rhombohedral YBi3Mn4O14 (space group R32)
functional: r2SCAN+U
density: 7.45 g/cm³

monoclinic AgPd2Al5O8(OH)2 (space group P2/m)
functional: DFT (r2SCAN)
density: 5.42 g/cm³
energy above competing phases: 32 meV/atom
cohesive energy: 5.41 eV/atom
states at Fermi level: 0.09 per eV per atom

hexagonal Tc3N (space group P-6m2)
functional: DFT (r2SCAN)
density: 10.72 g/cm³
energy above competing phases: -42 meV/atom
cohesive energy: 6.09 eV/atom
states at Fermi level: 0.50 per eV per atom

orthorhombic HfTaWSn (space group Cmcm)
functional: DFT (PBEsol)
density: 14.51 g/cm³
energy above competing phases: 118 meV/atom
states at Fermi level: 0.42 per eV per atom

quartz-type AlAsO4
functional: DFT (r2SCAN)
density: 3.33 g/cm³
energy above competing phases: -91 meV/atom
cohesive energy: 5.15 eV/atom
lab value: density 3.32 g/cm³ (alarsite)

rhombohedral GaS (space group R-3m)
functional: r2SCAN+rVV10
density: 3.91 g/cm³
energy above competing phases: 6 meV/atom
cohesive energy: 3.82 eV/atom
lab value: GaS (P63/mmc): density 3.86 g/cm³ (298 K)

cubic Tm3Ag3Sb4 (space group I-43d)
functional: r2SCAN+rVV10
density: 9.35 g/cm³
energy above competing phases: 129 meV/atom

rock-salt YTe (space group Fm-3m)
functional: r2SCAN+rVV10
density: 6.20 g/cm³
energy above competing phases: 35 meV/atom
cohesive energy: 4.95 eV/atom
states at Fermi level: 0.56 per eV per atom

La8BiS7 (space group Fm-3m)
functional: DFT (r2SCAN)
density: 5.94 g/cm³
energy above competing phases: 48 meV/atom
cohesive energy: 5.64 eV/atom
states at Fermi level: 0.52 per eV per atom

rhombohedral TiSn3O5 (space group R3)
functional: r2SCAN+rVV10
density: 5.50 g/cm³
energy above competing phases: 166 meV/atom
cohesive energy: 5.22 eV/atom

monoclinic MnSiO3 (space group P21/c)
functional: r2SCAN+U
density: 3.78 g/cm³
energy above competing phases: -1 meV/atom
lab value: density 3.819 g/cm³ (primitive clinopyroxene)

orthorhombic Ge9Te (space group Cmc21)
functional: rev-vdW-DF2
density: 5.16 g/cm³
energy above competing phases: 51 meV/atom